Within LDA, CHF3 [P63] (at 3 GPa) (remark: doubtful) is found to have a directional harmonic mean hole mass ⟨1/mh*⟩⁻¹ of 6.913 m_e.

Within HSE12, Sr4AuIn3 [Pmm2] is found to have a volume of 34.6 Å^3/atom.

Within LDA, Sn [Cmcm] ((001) plane strained biaxially by +3%, remaining dimensions unchanged) is found to have an electronic DOS in a window of about ±0.4 eV centered on the Fermi energy of 0.171 states/eV per atom.

NiCu15 [P-6m2] was studied in HSE12s, where its calculated electronic band gap equals 0.00 eV.